First-principles data

## Li4P2S6 (P-3m1), electrons
HSE06+SOC results
Seebeck coefficient at room temperature and a carrier concentration of 1e+18 cm⁻³: -551 μV/K
Seebeck coefficient at room temperature and a carrier concentration of 1e+19 cm⁻³: -354 μV/K
Seebeck coefficient at room temperature and a carrier concentration of 1e+20 cm⁻³: -173 μV/K
Seebeck coefficient at room temperature and a carrier concentration of 1e+21 cm⁻³: -57 μV/K